Simulation summary

compound, space group, system, functional, remark, result
amorphous TiO2 with 4.1×10¹⁴ OH/cm², -, "MoO2Cl2 adsorbed on a full inhibitor layer of trimethoxy(propyl)silane (bound by Si(nPr)(OMe)3 + H* → SiC5H13O2* + CH4O; 2.0 per nm²), lateral cell area: 1.46 nm²", transition-state theory on rev-vdW-DF2//r2SCAN+rVV10, not checked against measurements; one patch of a glass that a learned potential made; with estimated vibrations, activation energy for molecular desorption from the Arrhenius equation at 400 °C 1.14 eV; log10 of the rate constant for non-dissociative desorption in s⁻¹ at 250 °C 6.9; log10 of the rate constant for non-dissociative desorption in s⁻¹ at 400 °C 9.4; log10 of the rate constant for non-dissociative desorption in s⁻¹ at 550 °C 10.9
gas-phase reaction YCp2Cl → YCp2 + Cl, -, -, PBE0-D3(BJ), not checked against measurements, "bond dissociation energy at 298 K (as an enthalpy) 530.0 kJ/mol; ΔrS(298 K, 1 bar) 125 J/(mol K)"
O vacancy with added 2 F near the interface of HfO2/SiO2 on Si0.75Ge0.25(001) strained to Si, -, "in amorphous SiO2, 0.1 Å from interface 1, where SiO2 meets the top (001) surface of Si0.75Ge0.25", HSE06 hybrid DFT, one site in one model; not checked against measurements, "ΔE(passivation) with F2 molecules as the source or sink of atoms, for εF at midgap in Si0.75Ge0.25 (negative values exothermic) -7.76 eV; passivation reaction energy (negative if exothermic) from 2 HF, releasing H2 (Fermi level at mid-gap of Si0.75Ge0.25) -1.95 eV"
β-ZrF4 (100) facet, -, "reaction Zr(hfac)3* + F* → Zr vacancy + ZrF(hfac)3(g) at a top Zr atom (originally bonded to 6 F), lateral cell area of 1.54 nm²", r2SCAN+rVV10, not checked against measurements; a state may be metastable; crowded by its periodic images, etch product desorption energy 3.30 eV
the reaction Mo(C6H6)* → Mo(cyclo[CCHCHCHCHCH])* + H* on Mo(110), -, -, RPBE//rev-vdW-DF2, -, Ea from the adsorbed reactant 0.93 eV
aqueous-phase reaction between NH3 and GeH2(SiH3)2 forming GeH2(NH2)(SiH3) and SiH4, -, "undissociated solutes at 1 mol L⁻¹ in pure water, no explicit solvent molecules", LC-ωPBE-D3(BJ)/SMD//B3LYP-D4, checked against only a few measurements, ΔrG(25 °C) 31.3 kJ/mol
loss of H⁻ from gaseous Nb(O)H2⁻ to give Nb(O)H, -, -, ωB97M-V//ωB97X-D3(BJ), not checked against measurements, energy of dissociation at 0 K 3.68 eV
magnesium oxide, Fm-3m, point defect P_O, DD-RSH-CAM, a further charge may be stable; this method missed its lab check, q_max (stable charge states) 5 e; minimum stable charge state -1 e